Simulation summary

## W2S3Se (P3m1), As substituting for S (site 3 of 3), 1 in 12
PET-MAD-S 1.6+D3(BJ) (machine-learned potential) results
substitutional energy: 1.63 eV

## ordered Mg₀.₄Zn₀.₆Te (R3m), Cl on the Te site (Cl_{Te}) (site 4 of 5), 1 in 20
PBEsol results
substitutional energy: 0.16 eV

## WMoSe4 (Pmma), I substituting for Se (next to 2 Mo and 1 W), 1 in 16
PBE+D3(BJ) results
substitutional energy: 1.46 eV

## WTaSe₃Te (P3m1), Fe on the W site (Fe_{W}), 1 in 4
MACE-MPA-0 (machine-learned potential) results
remark: doubtful: it includes the strain energy of another functional's geometry
substitutional energy: 1.03 eV

## WMoTe4 (P-6m2), Fe substituting for Mo, 1 in 4
vdW-DF-C09 results
remark: doubtful: it includes the strain energy of another functional's geometry
substitutional energy: 1.58 eV

## potassium tetraselenoantimonate (R3c), Cl on the Se site (Cl_{Se}) (4-fold site), 1 in 16
PET-OMat-S+D3(BJ) (machine-learned potential) results
substitutional energy: -1.46 eV

## NiRu₃Al₄ (Im-3m), Pd on the Ni site (Pd_{Ni}), 1 in 4
PBEsol results
substitutional energy: -0.61 eV

## ordered Bi₂Te₀.₂₅Se₀.₇₅ (P3m1), Sn on the Bi site (Sn_{Bi}) (site 6 of 8), 1 in 32
PBE+D3(BJ) results
substitutional energy: 0.24 eV

## cubic zirconium mononitride, O on the N site (O_{N}), 1 in 16
r2SCAN results
substitutional energy: -1.47 eV

## kesterite Cu₂ZnGeTe₄, Al on the Zn site (Al_{Zn}), 1 in 5
r2SCAN results
remark: doubtful
substitutional energy: 0.12 eV

## ordered Si₀.₈₇₅Ge₀.₁₂₅ (Cm), As on the Ge site (As_{Ge}), 1 in 4
PBE results
remark: doubtful: it includes the strain energy of another functional's geometry
substitutional energy: 0.31 eV

## TiTaNb2N4 (P3m1), Zr substituting for Ta, 1 in 4
PBEsol results
substitutional energy: -0.90 eV